First-principles data

With r²SCAN+rVV10, we obtain for a sheet of SnGeSeS (remark: doubtful: it includes the strain energy of another functional's geometry) an enthalpy of mixing from the two-dimensional end members SnGeSe₂ and SnGeS₂ of the same structure type of 20.10 meV per atom.